## CoPt in R3m, (11-20) surface, 4.0 Å film
r²SCAN results
E_surf: 2.12 J/m²

## Y2RhSi2 in #127, (1 0 0)-oriented surface, thickness t = 9.7 Å
PET-MAD-S 1.6 (machine-learned potential) results
E_surf: 1.63 J/m²

## Cu2GeSe2Te in Imm2, (100) surface, 4.0 Å film
r²SCAN results
E_surf: 0.32 J/m²

## Mg2BN2Br in #15, (0 0 1)-oriented surface, thickness t = 12.2 Å
PBEsol results
E_surf: 0.55 J/m²

## BaCu2P4 in #70, (0 1 0)-oriented surface, thickness t = 10.0 Å
PET-OMAD-S (machine-learned potential) results
E_surf: 0.69 J/m²

## BaSr2RhO5 in #71, (0 1 0)-oriented surface, thickness t = 8.9 Å
PBEsol results
E_surf: 1.46 J/m²

## SrNi2Ge2 in #139, (1 0 1)-oriented surface, thickness t = 15.3 Å
PBEsol results
E_surf: 1.16 J/m²

## Sc4AsTe4 in #12, (0 1 0)-oriented surface, thickness t = 8.0 Å
TM results
remark: doubtful: it includes the strain energy of another functional's geometry
E_surf: 0.92 J/m²

## rutile IrO2, (1 0 1)-oriented surface, thickness t = 12.9 Å
HSE06 results
remark: doubtful: it includes the strain energy of another functional's geometry
E_surf: 1.95 J/m²

## KCdSbCl6 in #149, (11-20)-oriented surface, thickness t = 13.7 Å
N12 results
remark: doubtful: it includes the strain energy of another functional's geometry
E_surf: 0.07 J/m²

## MnNiSn in #194, (11-20)-oriented surface, thickness t = 6.5 Å
PBEsol results
E_surf: 1.46 J/m²

## RbMgBi in P4/nmm, (100) surface, 7.4 Å film
revTPSS results
remark: doubtful: it includes the strain energy of another functional's geometry
E_surf: 0.38 J/m²